DFT results

rock-salt SrTe (Fm-3m), (110) surface, 18.7 Å film by GGA-PBE (remark: doubtful: it includes the strain energy of another functional's geometry) => γ_surf 0.57 J/m²